| Compound | Symmetry | Case | Method | Remark | Result |
|---|---|---|---|---|---|
| CaY2Te3 | P-3m1 | neutral Te-on-Ca antisite, 24-atom cell | HISS | - | density of states within about 0.4 eV of the Fermi level 0.279 states/eV per atom |
| TiNb₁₅ | Pm-3m | - | r²SCAN+D3(BJ)-ATM | - | density of states within about 0.4 eV of the Fermi level 1.406 states/eV per atom |
| RuRh₂ | I4/mmm | neutral Ru vacancy (V(Ru)), 27 atoms per supercell | HSE06 | - | density of states within about 0.4 eV of the Fermi level 0.821 states/eV per atom |
| Sc₁₀In₃Te₃ | P-62m | Al-for-In substitution (Al(In)), 1 of 6 replaced | r²SCAN+SOC | - | density of states within about 0.4 eV of the Fermi level 0.778 states/eV per atom |
| LaNi₂In | P6₃/mmc | Ba-for-La substitution (Ba(La)), 1 of 8 replaced | GGA-PBEsol | - | density of states within about 0.4 eV of the Fermi level 0.713 states/eV per atom |
| NbReS₂Te₂ | Imm2 | - | HSE06 | - | density of states within about 0.4 eV of the Fermi level 0.399 states/eV per atom |
| Pt6AuGa | P4/mmm | neutral Pt vacancy (next to 4 Au and 8 Pt), 32-atom cell | r²SCAN | - | density of states within about 0.4 eV of the Fermi level 0.830 states/eV per atom |
| SnPt4Se10 | P-3m1 | Pb substituting for Sn, 1 in 4 | r²SCAN+D3(BJ) | doubtful: the average over energy may be far from the value at the Fermi level itself, and can even change the other way | density of states within about 0.4 eV of the Fermi level 0.143 states/eV per atom |
| TaMo₄CN₄ | P3m1 | P-for-C substitution (P(C)), 1 of 4 replaced | HSE06 | - | density of states within about 0.4 eV of the Fermi level 0.330 states/eV per atom |
| LaNi₃GaB | P-31m | neutral Ga-on-B antisite (Ga(B)), 36 atoms per supercell | GGA-PBEsol | - | density of states within about 0.4 eV of the Fermi level 0.645 states/eV per atom |
| Mg3Ir2RhIn3 | P-62m | neutral In vacancy, 27-atom cell | r²SCAN | - | density of states within about 0.4 eV of the Fermi level 0.402 states/eV per atom |
| MnNiZn6 | P4/mmm | neutral Zn vacancy (site 1 of 2), 32-atom cell | GGA-PBEsol | - | density of states within about 0.4 eV of the Fermi level 0.426 states/eV per atom; spin polarisation near the Fermi level -12.82 %; net spin moment of the cell 11.66 μB; largest spin moment on one atom 3.052 μB |
| Hf₂AlGe₄ | P-4m2 | Mn-for-Hf substitution (Mn(Hf)), 1 of 8 replaced | GGA-PBEsol | - | density of states within about 0.4 eV of the Fermi level 0.326 states/eV per atom; spin polarisation near the Fermi level 11.47 %; net spin moment of the cell 2.007 μB; largest spin moment on one atom 2.487 μB |
| anti-NiAs-type NbN | - | Rh-for-Nb substitution (Rh(Nb)), 1 of 18 replaced | HSE06 | - | density of states within about 0.4 eV of the Fermi level 0.133 states/eV per atom |
| Co₂HfSi₂ | I4/mmm | Fe-for-Co substitution (Fe(Co)), 1 of 10 replaced | HSE03 | - | density of states within about 0.4 eV of the Fermi level 0.311 states/eV per atom |
| TiVPt₃Si₅ | P3m1 | - | r²SCAN | - | density of states within about 0.4 eV of the Fermi level 0.531 states/eV per atom |